Computed values

crystal & space group & system & method & remark & result \\
\hline
SnSi$_2$Ge$_3$ & P3m1 & B-for-Si substitution (site 2 of 4), 1-in-12 replacement & DFT-PBE & - & calculated energy of the lowest unoccupied state relative to the highest occupied state 0.000 eV \\
ordered GeS$_{0.5}$Te$_{0.5}$ & R3m & neutral Ge-on-Te antisite, 28-site supercell, all Δμ = 0 relative to the elemental phases & DFT (LDA) & doubtful: it includes the strain energy of another functional's geometry & defect formation energy 1.77 eV \\
In2TeSe & C2/m & - & r²SCAN+D3(BJ) & - & E$_f$ -0.52 eV atom⁻¹ \\
Co$_2$Ni$_3$Cu & Cm & - & DFT-PBE & - & mean nearest-neighbour (NN) distance of cobalt for a coordination number of 12 2.494 angstrom; mean nearest-neighbour (NN) distance of nickel for a coordination number of 12 2.501 angstrom \\
ordered Mg$_{0.5}$Cd$_{0.5}$S$_{0.5}$Se$_{0.5}$ & P3m1 & (11-20) facet, 4.2 Å thick & DFT-PBE & - & ionisation energy 6.26 eV \\
ordered NaAl$_{0.5}$Ga$_{0.5}$F$_4$ & Amm2 & - & DFT-r2SCAN & - & density 3.300 g/cm^3; ⟨d$_{NN}$⟩ 1.911 angstrom; a 5.305 angstrom; unit cell dimension b 3.712 angstrom; c-axis length 15.06 angstrom; mean nearest-neighbour (NN) distance of aluminum for a coordination number of 6 1.815 angstrom \\
MnFePd$_3$Ni$_3$ & P-4m2 & neutral vacancy on the Ni sublattice (next to 4 Fe, 4 Ni and 4 Pd), 32-site supercell, all Δμ = 0 relative to the elemental phases & SevenNet-0 (machine-learned potential) & - & defect formation energy 0.99 eV \\
Al$_2$O$_3$ (aluminium oxide) & - & (0001)-oriented film, ≈9-Å-thick layer & DFT-PBE & - & conduction band minimum below the vacuum level 1.74 eV \\
In$_3$AlGa$_2$P$_3$As$_3$ & P31m & - & PBE+D3(BJ) & - & E$_f$ -0.22 eV atom⁻¹ \\
InTaS$_2$Se$_2$ & P2$_1$/c & (0 0 1) facet, 6.3 Å thick & DFT-r2SCAN & - & ionisation energy 5.92 eV \\
Sn3Ge4Si5 & P3m1 & neutral Si vacancy (site 4 of 5), 36-atom cell & DFT-PBEsol & - & avg. 1NN radial relaxation around the defect (+ outward, − inward) -0.172 angstrom; maximum host-atom displacement Δr$_{max}$ 0.435 angstrom \\
W3MoTe7Se & Pm & sheet, 2 layers & DFT-PBE & - & vacuum work function 4.31 eV \\